compound, symmetry, functional, result
Rb3Li2PuF9 (rubidium lithium plutonium fluoride), P-3m1, r2SCAN, plutonium site moment 3.49 μB
Tl2NpO2Cl4, C2/m, r2SCAN+rVV10, neptunium site moment 0.81 μB; oxygen site moment -0.04 μB
cesium neptunyl(VI) tetrachloride (Cs2NpO2Cl4), I4/mmm, r2SCAN+rVV10, neptunium site moment 0.82 μB; oxygen site moment -0.04 μB
LuCmN2, R-3m, r2SCAN, Cm local moment mCm 6.46 μB; nitrogen site moment -0.07 μB
PdSbF6, Fm-3m, r2SCAN, palladium site moment 1.04 μB; antimony site moment -0.04 μB
RbCaUBr6 (rubidium calcium uranium bromide), P-31c, r2SCAN+U, uranium site moment 2.79 μB
Mn2FeO4 (manganese iron oxide), C2/m, r2SCAN+U, iron site moment -3.71 μB
KLaVS4 (potassium lanthanum vanadium sulfide), P-1, r2SCAN+rVV10, vanadium site moment 0.83 μB